First-principles data

In the lab, Ti (phase not stated) shows a mean surface energy of 1.69 J/m² (solid-vapor, at the melting point). According to PBEsol, a (0001)-oriented ω-Ti surface (film thickness 14.9 Å) has a surface energy γ of 2.1 J m⁻².
According to r²SCAN+rVV10, a (001)-oriented ullmannite-type PdSbS surface (film thickness 12.5 Å) (remark: doubtful: it includes the strain energy of another functional's geometry) has a surface energy γ of 0.7 J m⁻².
At the LDA level, a (110)-oriented NiSiAs surface (space group F-43m) (film thickness 3.9 Å) shows a surface energy γ of 1.0 J m⁻².
According to PBEsol, a (010)-oriented Pt<sub>4</sub>GeSi surface (space group C2/m) (film thickness 6.0 Å) (remark: doubtful: it includes the strain energy of another functional's geometry) has a surface energy γ of 1.8 J m⁻².
According to PBEsol, a (010)-oriented SnGe<sub>2</sub>Te<sub>3</sub> surface (space group Cm) (film thickness 4.2 Å) has a surface energy γ of 0.3 J m⁻².
At the SevenNet-0 (machine-learned potential) level, a (11-20)-oriented ZnSiN<sub>2</sub> surface (space group R3m) (film thickness 4.6 Å) shows a surface energy γ of 1.1 J m⁻².
At the PBEsol level, a (001)-oriented InSc<sub>2</sub>N<sub>3</sub> surface (space group Immm) (film thickness 4.8 Å) shows a surface energy γ of 3.1 J m⁻².
At the PBE level, a (110)-oriented MnV surface (space group Pm-3m) (film thickness 8.0 Å) (remark: doubtful: it includes the strain energy of another functional's geometry) shows a surface energy γ of 3.3 J m⁻².
At the PBE level, a (001)-oriented Mo<sub>2</sub>W surface (space group Fmmm) (film thickness 13.3 Å) (remark: doubtful: it includes the strain energy of another functional's geometry) shows a surface energy γ of 2.8 J m⁻².
At the PBE level, a (11-20)-oriented Zn<sub>5</sub>S<sub>3</sub>Se<sub>2</sub> surface (space group R3m) (film thickness 7.9 Å) shows a surface energy γ of 0.3 J m⁻².
According to PBE, a (11-20)-oriented YLaO<sub>3</sub> surface (space group P3m1) (film thickness 3.8 Å) (remark: doubtful: it includes the strain energy of another functional's geometry) has a surface energy γ of 0.9 J m⁻².
According to LDA, the (110) surface of ZrTiC2 (space group P4/mmm) (4.5 Å film) (remark: doubtful: it includes the strain energy of another functional's geometry) has a surface energy γ of 1.9 J m⁻².
At the PW91 level, a (10-10)-oriented CdPb<sub>2</sub>S<sub>2</sub>Se surface (space group P-3m1) (film thickness 7.1 Å) (remark: doubtful: it includes the strain energy of another functional's geometry) shows a surface energy γ of 0.3 J m⁻².
According to SevenNet-0 (machine-learned potential), a (10-10)-oriented Co<sub>2</sub>Rh surface (space group P-3m1) (film thickness 6.7 Å) has a surface energy γ of 2.0 J m⁻².
According to PBE, the (100) surface of LiAuO (space group I4/mmm) (4.6 Å film) has a surface energy γ of 1.5 J m⁻².
Experiment gives the (110) surface of GaAs (F-43m) a surface energy of 0.86 J/m² (zinc-blende, (110) face). At the r2SCAN level, a (110)-oriented zinc blende GaAs surface (space group F-43m) (film thickness 12.2 Å) (remark: doubtful: it includes the strain energy of another functional's geometry) shows a surface energy γ of 0.7 J m⁻².
According to PBE, the (100) surface of K2Au3 (space group Immm) (9.7 Å film) (remark: doubtful: it includes the strain energy of another functional's geometry) has a surface energy γ of 0.3 J m⁻².
According to WC, a (100)-oriented WTaN<sub>2</sub> surface (space group Pmn2<sub>1</sub>) (film thickness 7.6 Å) (remark: doubtful: it includes the strain energy of another functional's geometry) has a surface energy γ of 1.7 J m⁻².
At the SevenNet-0 (machine-learned potential) level, a (100)-oriented MoTiC surface (space group I-4m2) (film thickness 6.3 Å) shows a surface energy γ of 2.1 J m⁻².
According to PBEsol, a (010)-oriented In<sub>2</sub>AsSb surface (space group Cm) (film thickness 8.5 Å) has a surface energy γ of 0.4 J m⁻².
At the WC level, a (11-20)-oriented CuIr surface (space group P-6m2) (film thickness 6.6 Å) (remark: doubtful: it includes the strain energy of another functional's geometry) shows a surface energy γ of 2.6 J m⁻².
At the PBE level, a (11-20)-oriented InCuSe<sub>2</sub> surface (space group P3m1) (film thickness 8.1 Å) (remark: doubtful: it includes the strain energy of another functional's geometry) shows a surface energy γ of 0.2 J m⁻².
At the PBEsol+D3 level, a (110)-oriented CsCl-type RbI surface (film thickness 15.4 Å) shows a surface energy γ of 0.3 J m⁻².
According to PBE, a (110)-oriented Al<sub>3</sub>NiPtCo surface (space group C2/m) (film thickness 9.7 Å) has a surface energy γ of 1.6 J m⁻².